Calculated properties

orthorhombic C6H6O6U (No. 58) was studied in r2SCAN+rVV10, where its electron DOS mass mde equals 32 m0, its effective DOS Nc (T = 300 K) equals 4.5e+21 per cm³, its splitting between the lowest and second-lowest conduction bands equals 0.00 eV, its mh* equals 4.5 m0, its valence-band density-of-states effective mass equals 11 m0 and its 300 K effective density of valence-band states NV equals 8.6e+20 per cm³.
tetragonal TlLa5S8 (No. 82) was studied in r2SCAN meta-GGA, where its electron DOS mass mde equals 1.0 m0, its effective DOS Nc (T = 300 K) equals 2.7e+19 per cm³, its splitting between the lowest and second-lowest conduction bands equals 0.22 eV, its mh* equals 0.96 m0, its valence-band density-of-states effective mass equals 1.5 m0 and its 300 K effective density of valence-band states NV equals 4.6e+19 per cm³.
Within r2SCAN+U, orthorhombic Na2MnF4 (No. 55) is found to have an electron DOS mass mde of 0.58 m0, an effective DOS Nc (T = 300 K) of 1.1e+19 per cm³, an energy separation to the next conduction band of the same spin of 1.15 eV, a mh* of 33 m0, a valence-band density-of-states effective mass of 18 m0 and a 300 K effective density of valence-band states NV of 2e+21 per cm³.
Within r2SCAN meta-GGA, trigonal BiScMoO6 (No. 163) is found to have an electron DOS mass mde of 1.7 m0, an effective DOS Nc (T = 300 K) of 5.7e+19 per cm³, a splitting between the lowest and second-lowest conduction bands of 0.51 eV, a mh* of 0.55 m0, a valence-band density-of-states effective mass of 0.54 m0 and a 300 K effective density of valence-band states NV of 9.9e+18 per cm³.
monoclinic RbTlMgCl4 (No. 11) was studied in r2SCAN+rVV10, where its electron DOS mass mde equals 1.6 m0, its effective DOS Nc (T = 300 K) equals 4.9e+19 per cm³, its splitting between the lowest and second-lowest conduction bands equals 0.23 eV, its mh* equals 2.3 m0, its valence-band density-of-states effective mass equals 5.2 m0 and its 300 K effective density of valence-band states NV equals 2.9e+20 per cm³.
monoclinic Na5TlSn3 (No. 14) was studied in r2SCAN meta-GGA, where its electron DOS mass mde equals 0.47 m0, its effective DOS Nc (T = 300 K) equals 8.1e+18 per cm³, its splitting between the lowest and second-lowest conduction bands equals 0.08 eV, its mh* equals 0.62 m0, its valence-band density-of-states effective mass equals 1.2 m0 and its 300 K effective density of valence-band states NV equals 3.1e+19 per cm³.
Within r2SCAN+rVV10, tetragonal CsCl2 (No. 139) is found to have an electron DOS mass mde of 4.8 m0, an effective DOS Nc (T = 300 K) of 2.7e+20 per cm³, a splitting between the lowest and second-lowest conduction bands of 2.45 eV, a mh* of 1.4 m0, a valence-band density-of-states effective mass of 5.5 m0 and a 300 K effective density of valence-band states NV of 3.2e+20 per cm³.
monoclinic NaAsS2 (No. 14) was studied in r2SCAN meta-GGA, where its electron DOS mass mde equals 0.90 m0, its effective DOS Nc (T = 300 K) equals 2.1e+19 per cm³, its splitting between the lowest and second-lowest conduction bands equals 1.41 eV, its mh* equals 1.9 m0, its valence-band density-of-states effective mass equals 2.3 m0 and its 300 K effective density of valence-band states NV equals 8.7e+19 per cm³.
Within r2SCAN+rVV10, hexagonal CsAs (No. 189) is found to have an electron DOS mass mde of 2.7 m0, an effective DOS Nc (T = 300 K) of 1.1e+20 per cm³, a splitting between the lowest and second-lowest conduction bands of 0.02 eV, a mh* of 0.94 m0, a valence-band density-of-states effective mass of 1.8 m0 and a 300 K effective density of valence-band states NV of 6e+19 per cm³.
Within r2SCAN meta-GGA, monoclinic ordered Cd0.5Zn0.5O (No. 8) is found to have an electron DOS mass mde of 0.12 m0, an effective DOS Nc (T = 300 K) of 9.9e+17 per cm³, a splitting between the lowest and second-lowest conduction bands of 4.50 eV, a mh* of 1.5 m0, a valence-band density-of-states effective mass of 2.8 m0 and a 300 K effective density of valence-band states NV of 1.2e+20 per cm³.
tetragonal Na2BaNp2O7 (No. 139) was studied in r2SCAN meta-GGA, where its electron DOS mass mde equals 7.1 m0, its effective DOS Nc (T = 300 K) equals 4.8e+20 per cm³, its energy separation to the next conduction band of the same spin equals 0.04 eV, its mh* equals 2.7 m0, its valence-band density-of-states effective mass equals 3.9 m0 and its 300 K effective density of valence-band states NV equals 1.9e+20 per cm³.
Within r2SCAN meta-GGA, triclinic K2Mg[B6O7(OH)6]2·4H2O (No. 2) is found to have an electron DOS mass mde of 0.59 m0, an effective DOS Nc (T = 300 K) of 1.1e+19 per cm³, a splitting between the lowest and second-lowest conduction bands of 1.13 eV, a valence-band density-of-states effective mass of 23 m0, a 300 K effective density of valence-band states NV of 2.7e+21 per cm³ and an energy offset between the first and second valence bands of 0.00 eV.
Within r2SCAN meta-GGA, monoclinic Sm5Nb2O12 (No. 12) is found to have an electron DOS mass mde of 11 m0, an effective DOS Nc (T = 300 K) of 9.1e+20 per cm³, an energy separation to the next conduction band of the same spin of 0.40 eV, a mh* of 8.0 m0, a valence-band density-of-states effective mass of 11 m0 and a 300 K effective density of valence-band states NV of 8.9e+20 per cm³.
rhombohedral PaHS2 (No. 160) was studied in r2SCAN+rVV10, where its electron DOS mass mde equals 11 m0, its effective DOS Nc (T = 300 K) equals 9.6e+20 per cm³, its splitting between the lowest and second-lowest conduction bands equals 0.27 eV, its mh* equals 1.3 m0, its valence-band density-of-states effective mass equals 5.2 m0 and its 300 K effective density of valence-band states NV equals 3e+20 per cm³.
Within r2SCAN meta-GGA, rhombohedral Rb2BaOsO6 (No. 148) is found to have an electron DOS mass mde of 2.2 m0, an effective DOS Nc (T = 300 K) of 8e+19 per cm³, a splitting between the lowest and second-lowest conduction bands of 0.63 eV, a mh* of 5.0 m0, a valence-band density-of-states effective mass of 17 m0 and a 300 K effective density of valence-band states NV of 1.8e+21 per cm³.
tetragonal Sr3CrSbO7 (No. 107) was studied in r2SCAN+U, where its electron DOS mass mde equals 0.60 m0, its effective DOS Nc (T = 300 K) equals 1.2e+19 per cm³, its energy separation to the next conduction band of the same spin equals 2.04 eV, its mh* equals 3.3 m0, its valence-band density-of-states effective mass equals 4.4 m0 and its 300 K effective density of valence-band states NV equals 2.3e+20 per cm³.